First-principles data

formula, system, method, remark, result
H-terminated Si(100)-(2×1) (one H per dimer atom), "band of the C-C stretch of CH bonded to two C (mixed with the Si-C stretch of C bonded to two C and Si; bend of CH bonded to two C; the 4th highest in wavenumber of 4 such; one mode per cell) at the reacting site after the step Si-H* + SiPh(OMe)3 → Si-SiPh(OMe)2* + MeOH, 1.2 nm² cell", DFT (PBEsol), not checked against measurements; the product may have lower forms, IR intensity per cell with the field normal to the surface 8.2 km/mol
α-cristobalite SiO2(101) with 4.9 single silanols per nm², "band of the O-H stretch of weakly hydrogen-bonded OH bonded to Si (3 modes per cell) at the reacting site before the step La-O-H* + HfCl4 → La-O-HfCl3* + HCl (earlier: LaCp3 binds at O-H and loses Cp as CpH, then H2O replaces the grafted group's Cp with OH, releasing CpH (twice)), 1.6 nm² cell", DFT (PBEsol), "not checked against measurements; other bonds also changed, which the equation doesn't show; rough, from few k-points", "IIR per cell (in-plane, x + y) 830 km/mol"
β-Si3N4(0001) with 6.0 NH2 and 6.0 NH per nm², "band of the symmetric N-H stretch of weakly hydrogen-bonded NH2 bonded to Si (2 modes per cell) at the reacting site after the step N-H* + SiPh(OMe)3 → N-SiPh(OMe)2* + MeOH, 1.5 nm² cell", DFT (PBEsol), "not checked against measurements; the product may have lower forms; rough, from few k-points", "IIR per cell (in-plane, x + y) 120 km/mol"